crystal  space group  case  method  remark  surface energy [J/m²]
cesium sodium hydride CsNa2H3  No. 71  (100) facet, 8.2 Å film  DFT (LDA)  doubtful: it includes the strain energy of another functional's geometry  0.45
MgHf2Zr  P4mm  (110) surface, 10.9 Å film  r2SCAN+SOC  doubtful: it includes the strain energy of another functional's geometry  1.67
RbAlSbH  R3m  (11-20) surface, 8.7 Å film  DFT-HSE06  -  0.36
scandium palladium oxide Sc3PdO  No. 63  (110) facet, 12.7 Å film  SevenNet-l3i5 (machine-learned potential)  -  0.70
intermetallic Pd2Cu  No. 139  (101) facet, 13.2 Å film  MEAM (force field)  -  1.70
titanium molybdenum carbide Ti4MoC4  No. 87  (001) facet, 4.3 Å film  DFT-PBEsol  -  1.93
intermetallic Hf2RuPdBi2  No. 122  (010) facet, 6.8 Å film  PET-OMat-S (machine-learned potential)  -  1.18
intermetallic LaPdGaAl  No. 160  (11-20) facet, 8.5 Å film  BLYP  doubtful: it includes the strain energy of another functional's geometry  0.83
intermetallic ZrCd3  No. 221  (111) facet, 10.0 Å film  DFT-HSE06  doubtful: it includes the strain energy of another functional's geometry  1.06
strontium zinc oxide Sr2Zn3O5  No. 71  (010) facet, 8.4 Å film  DFT-r2SCAN  -  0.79
intermetallic PdGaAl  No. 107  (100) facet, 8.3 Å film  HISS  doubtful: it includes the strain energy of another functional's geometry  1.15
manganese hafnium antimonide MnHfSb2  No. 164  (10-10) facet, 13.7 Å film  HSE12  doubtful: it includes the strain energy of another functional's geometry  0.84
intermetallic Ti2Co3Al  No. 65  (100) facet, 6.2 Å film  PET-OMat-S (machine-learned potential)  -  1.95
Mn2Pd6Ag  C2/m  (100) surface, 16.4 Å film  PET-OMat-S (machine-learned potential)  not the ground state  1.57
niobium arsenide NbAs2  No. 12  (100) facet, 16.3 Å film  SCAN  doubtful: it includes the strain energy of another functional's geometry  1.60
CSi3Sn  No. 44  (010) facet, 5.6 Å film  DFT-r2SCAN  -  1.34
rubidium magnesium chromium fluoride RbMgCrF6  No. 149  (11-20) facet, 7.8 Å film  PBEsol+U  doubtful: it includes the strain energy of another functional's geometry  0.78
hafnium oxide HfO2  No. 31  (100) facet, 8.5 Å film  DFT-HSE06  -  1.91
AuNi3Sn3  Cm  (010) surface, 6.0 Å film  DFT-r2SCAN  -  1.20
cesium molybdenum telluride CsMo3Te3  No. 176  (10-10) facet, 8.7 Å film  DFT-PBEsol  -  0.14
CN2NbZr2  No. 139  (110) facet, 9.0 Å film  PET-OMAD-S (machine-learned potential)  -  1.50
Ca2MgWO6  P21/c  (010) surface, 5.6 Å film  DFT-HSE06  -  1.17
AuIn  P63/mmc  (10-10) surface, 14.9 Å film  DFT-HSE06  doubtful: it includes the strain energy of another functional's geometry  0.60
intermetallic RuNi3Al4  No. 123  (110) facet, 10.4 Å film  DFT-HSE06  doubtful: it includes the strain energy of another functional's geometry  1.92